Q: What does DFT (PBEsol) give for rhombohedral Cs3PS3 (space group #160)?
A: The calculated band gap is 2.35 eV.

Task: estimate the AM05 result for substitutional Rh on the Sn site in rock-salt SnSe (on 1 of 27 sublattice sites) (remark: doubtful).
Answer: net spin moment of the cell 0.248 μB and largest spin moment on one atom 0.168 μB

Q: What does SCAN+rVV10 give for a (100)-oriented surface of tetragonal Zn8Hf (space group #139) (8.3 Å thick) (remark: doubtful: it includes the strain energy of another functional's geometry)?
A: The surface energy is 1.24 J/m².

Q: What does r2SCAN meta-GGA give for triclinic GaIn4BAs6 (space group #1)?
A: The lattice constant a is 4.094 Å, the lattice constant b is 8.175 Å and the lattice constant c is 9.343 Å.

Task: estimate the PET-OMat-S (machine-learned potential) result for orthorhombic Mo10WTiTa4 (space group #65).
Answer: bulk modulus 229 GPa

Q: What does DFT (PBEsol) give for a (10-10)-oriented surface of rhombohedral Ti5Si (space group #155) (4.3 Å thick)?
A: The work function is 3.87 eV.

Task: estimate the DFT (PBEsol) result for tetragonal NiZrGe (space group #129).
Answer: formation energy -0.83 eV per atom

Task: estimate the DFT-LDA result for a neutral Ga interstitial in orthorhombic GaIn3P3Sb (space group #38) (32-atom cell, chemical potentials of the pure elements) (remark: doubtful: it includes the strain energy of another functional's geometry).
Answer: formation energy 1.83 eV